Ga4CuCo2Ir (space group R-3m, rhombohedral)
functional: MACE-MPA-0 (machine-learned potential)
Voigt–Reuss–Hill shear modulus: 31.17 GPa
Hill-averaged Young's modulus: 87.98 GPa
elastic stiffness coefficient c11: 230.8 GPa
elastic stiffness coefficient c12: 139.3 GPa
elastic stiffness coefficient c13: 118.8 GPa
elastic stiffness coefficient c33: 276.3 GPa

AlNi6Ti5 (space group Immm, orthorhombic), using the Ti5Ru6Al cell parameters
functional: MACE-MPA-0 (machine-learned potential)
Voigt–Reuss–Hill shear modulus: 26.19 GPa
Hill-averaged Young's modulus: 72.51 GPa
ν (Hill average): 0.384
polycrystalline longitudinal sound velocity: 4.840 km s⁻¹
transverse acoustic velocity vT in polycrystalline form: 2.099 km s⁻¹
θD from elastic constants: 290.2 K

Sn4ZnFe2 (space group R-3m, rhombohedral)
functional: PET-OMat-S (machine-learned potential)
remark: not the ground state
Voigt–Reuss–Hill shear modulus: 24.52 GPa
Hill-averaged Young's modulus: 61.98 GPa
elastic stiffness coefficient c11: 69.91 GPa
elastic stiffness coefficient c12: 31.45 GPa
elastic stiffness coefficient c13: 21.59 GPa
elastic stiffness coefficient c33: 108.4 GPa

Zr3Pd2PtIn3 (space group P-62m)
functional: MACE-MPA-0 (machine-learned potential)
Voigt–Reuss–Hill shear modulus: 38.83 GPa
Hill-averaged Young's modulus: 104.5 GPa
elastic stiffness coefficient c11: 182.9 GPa
elastic stiffness coefficient c12: 93.62 GPa
elastic stiffness coefficient c13: 95.79 GPa
elastic stiffness coefficient c33: 113.9 GPa